DFT results

FeCoB8 [P2/m, No. 10] by DFT (r2SCAN) -> Young's modulus 453 GPa
aluminum arsenate [I41md, No. 109] by r2SCAN+rVV10 -> formation energy -2.2 eV per atom [expt.: AlAsO4 (P3121): formation enthalpy -1431.1 kJ/mol (298.15 K)]
Co5GeB2 [I4/mcm, No. 140] by DFT (r2SCAN) -> density 8.38 g/cm³, energy above competing phases 42 meV/atom, cohesive energy 5.11 eV/atom, states at Fermi level 0.32 per eV per atom
indium(I) selenide [R-3m, No. 166] by r2SCAN+rVV10 -> net magnetic moment 0.0 μB per atom